Calculated properties

Calculations on Nb3TiC2 [Cm] with PBEsol yield an avg. NN distance at the Ti site (3 neighbors) of 2.135 Å.